With HSE06, we obtain for diffusion of interstitial Cu in α-quartz GeO2 (No. 152) (path: the lowest for long-range travel along one line, charge +2) (remark: a rival form or path lies close; the supercell may bias an open shell's anisotropy; not checked against measurements) a lowest eigenvalue of the saddle-point elastic dipole tensor relative to the orientation-averaged ground state (positive for lattice expansion) of -0.3 eV, a ΔP_2 (ΔP_1 ≤ ΔP_2 ≤ ΔP_3), principal values of the saddle-point elastic dipole minus the orientation-averaged ground-state dipole, positive = expansive of 1.1 eV and a ΔP_max, largest principal elastic dipole of the transition state after subtracting the orientation-averaged ground-state dipole (positive for dilatation of the crystal) of 1.7 eV. With PBEsol, we obtain for diffusion of interstitial Co in sinoite (Si2N2O) (path: the lowest for long-range travel along one line, charge 0) (remark: a rival form or path lies close; the supercell may bias an open shell's anisotropy; not checked against measurements) a lowest eigenvalue of the saddle-point elastic dipole tensor relative to the orientation-averaged ground state (positive for lattice expansion) of -2.7 eV, a ΔP_2 (ΔP_1 ≤ ΔP_2 ≤ ΔP_3), principal values of the saddle-point elastic dipole minus the orientation-averaged ground-state dipole, positive = expansive of -0.2 eV and a ΔP_max, largest principal elastic dipole of the transition state after subtracting the orientation-averaged ground-state dipole (positive for dilatation of the crystal) of 2.7 eV. Calculations on B migration by the interstitial mechanism in hexagonal La2O3 (P-3m1) (path: the lowest for long-range travel within one plane, charge -1) with PBEsol (remark: a change of spin could lower the barrier; a rival form or path lies close; the supercell may bias an open shell's anisotropy; not checked against measurements) yield a lowest eigenvalue of the saddle-point elastic dipole tensor relative to the orientation-averaged ground state (positive for lattice expansion) of -13.7 eV, a ΔP_2 (ΔP_1 ≤ ΔP_2 ≤ ΔP_3), principal values of the saddle-point elastic dipole minus the orientation-averaged ground-state dipole, positive = expansive of -9.2 eV and a ΔP_max, largest principal elastic dipole of the transition state after subtracting the orientation-averaged ground-state dipole (positive for dilatation of the crystal) of -4.3 eV.